Calculations on a surface Hf atom (bonded to 6 O, and to O of the adsorbate; 1.7 Å below the adsorbate-free surface's top heavy atom) beside the adsorbed product of the step O-H* + O-Hf(OtBu)3* → (O)2Hf(OtBu)2* + tBuOH (earlier: Hf(OtBu)4 binds at O-H and loses OtBu as tBuOH) on hydroxylated monoclinic HfO2(-111), with 2.3 terminal OH and 2.3 bridging OH per nm² (coverage 0.76 per nm²) with PBEsol ΔSCF on r2SCAN+rVV10 geometries (remark: its lab check passed, but had no case like this; the product may have lower forms; less sure for a transition metal in a compound) yield a Hf 4f7/2 BE shift from the substrate signal of 0.23 eV.